compound	space group	method	formation energy [eV per atom]
hexagonal TmMgGa	P-62m, hexagonal	r2SCAN	-0.55
monoclinic POBr2F	P21/c, monoclinic	HSE06+D3	-1.39